First-principles data

Calculations on the gas-phase silyl-transfer TS leading from the reactants Ti(CH<sub>3</sub>)Cl<sub>3</sub> and Si<sub>2</sub>Cl<sub>6</sub> to the products Ti(SiCl<sub>3</sub>)(CH<sub>3</sub>)Cl<sub>2</sub> and SiCl<sub>4</sub> (singlet-state reaction) with ωB97X-D3(BJ) yield a Ti-Cl distance (breaking bond) of 2.60 Å, a Ti-Cl Mayer bond order (breaking bond) of 0.41, a Si-Si distance (breaking bond) of 2.86 Å, a Si-Si Mayer bond order (breaking bond) of 0.34, a Ti-Si distance (forming bond) of 2.67 Å and a Ti-Si Mayer bond order (forming bond) of 0.49.

Calculations on the insertion reaction TiCl<sub>4</sub> + SiHCl → Ti(SiHCl<sub>2</sub>)Cl<sub>3</sub> in the gas phase with ωB97X-D3(BJ) yield a Ti-Cl distance (broken bond, in the product) of 3.68 Å, a Ti-Cl Mayer bond order (broken bond, in the product) of 0.05, a Ti-Si distance (new bond in the product) of 2.50 Å, a Ti-Si Mayer bond order (new bond in the product) of 0.93, a Si-Cl distance (new bond in the product) of 2.04 Å and a Si-Cl Mayer bond order (new bond in the product) of 1.18.

With ωB97X-D3(BJ), we obtain for the gas-phase reaction Ti(CH<sub>3</sub>O)<sub>2</sub>Cl<sub>2</sub> + CH<sub>3</sub>OH → Ti(CH<sub>3</sub>O)<sub>3</sub>Cl + HCl a Ti-Cl distance (reacting bond in the first reactant) of 2.21 Å, a Ti-Cl Mayer bond order (reacting bond in the first reactant) of 1.03, a Hirshfeld charge on the Ti in the first reactant of 0.55 e, a H-O distance (reacting bond in the second reactant) of 0.96 Å and a H-O Mayer bond order (reacting bond in the second reactant) of 0.98.